{"formula": "bare Ru(0001)", "case": "band of the C-H stretch of CH3 bonded to N (the 4th highest in wavenumber of 7 such; 5 modes per cell) at the reacting site after the step Ta(NMe2)5 → Ta(NMe2)4* + NMe2*, 1.0 nm² cell", "xc": "rev-vdW-DF2", "remark": "such values missed their lab check in r2SCAN+rVV10; the product may have lower forms", "harmonic wavenumber (intensity-weighted mean) [cm-1]": 2879}
{"formula": "clean Pd(111) surface", "case": "C atom (bonded to 3 F and C; one of 2 alike) of intact adsorbed hexafluoroacetylacetone (enol), at a coverage of 0.95/nm²", "xc": "PBEsol ΔSCF on r2SCAN+rVV10 geometries", "remark": "not checked against measurements", "core-level C 1s binding-energy shift (relative to C bonded to 3 F and C in gaseous Hhfac, a mean over 2 such atoms, after adding the adsorbate-free surface's work function) [eV]": -2.40}